DFT results

[transition-state theory on rev-vdW-DF2//r²SCAN+rVV10] beta-Si3N4 (0001) with 6.0 OH and 6.0 NH groups per nm², (dimethylamino)trimethylsilane adsorbed, supercell area 1.50 nm², p_gas = 10 Pa (remark: not checked against measurements; the slab has a lower form): base-10 logarithm of the equilibrium fractional coverage of the intact adsorbate at 250 °C, without reactions = -5.3
[r²SCAN + Boltzmann transport] ScNi2Ga (space group No. 225) (remark: this method missed its lab check; the phonons aren't converged): phonon-limited electrical resistivity at 295 K = 21.7 μΩ-cm, phonon-limited electrical resistivity at 373 K = 27.4 μΩ-cm, phonon-limited electrical resistivity at 673 K = 47.9 μΩ-cm
[DFT (r2SCAN)] In-Ga-Zn oxide (amorphous, 1:4:1 metal atomic ratio), Zn atom (bonded to 5 O; 3.77 Å from the defect) at interstitial H (charge -1; as H on metal; nearest metals Ga at 1.6 Å, Zn at 2.5 Å, Ga at 2.7 Å, In at 2.9 Å and In at 3.3 Å) (remark: such values missed their lab check; a learned potential made the glass; usually not the lowest form at this charge): ⁶⁷Zn quadrupole coupling constant (C_Q) = 24.3 MHz, EFG tensor asymmetry = 0.26
[r²SCAN with HSE06 band edges] Ta3N5 (space group No. 63), C at the N position, 4c site, 4 Ta neighbors at an average distance of 2.14 Å, Δμ_C = 0 eV and Δμ_N = -1.02 eV relative to the pure elements (remark: not checked against measurements): formation energy at the VBM for charge state +4 = -2.29 eV
[HSE06 on r²SCAN+rVV10 geometries] Si-doped t-HfO2 (P42/nmc, 6.25% Si on cation sites), in-plane lattice fixed to the polar phase's (001) plane at -2% biaxial strain, most stable orientation of this phase, one Hf30Si2O64 special quasirandom structure (remark: the same calculation in r2SCAN+rVV10 missed its lab check; the tetragonal cell is distorted, and is tetragonal only on average): energy above the polar Pca2_1 film = -42.0 meV per formula unit
[RPBE//rev-vdW-DF2] splitting of COOH* into CO* and OH* on the tetragonal MoSi2(112) surface with silicon as the outermost layer (remark: not checked against measurements): reaction energy relative to isolated adsorbed species, without coadsorbate interactions = -0.95 eV
[LDA on r²SCAN+rVV10 geometries] unsupported orthorhombic TiO2(110) film (α-PbO2 type, Pbcn, 2 cation layers), pristine surface, indexed using lattice parameters 4.5, 5.5 and 4.9 Å (remark: not checked against measurements; these methods wrongly put other TiO2 phases below rutile): ΔE vs. bulk rutile (P42/mnm) = 536.7 meV per cation, energy of the bulk counterpart above bulk rutile (P42/mnm) = -28.2 meV per cation
[DFT (r2SCAN)] ZnO (space group No. 186), wurtzite phase, under pure shear stress on the (0001) plane in the [2-1-10] direction: Zn-O bond length (most elongated bond of this type) under a shear strain of 31.5% = 2.008 Å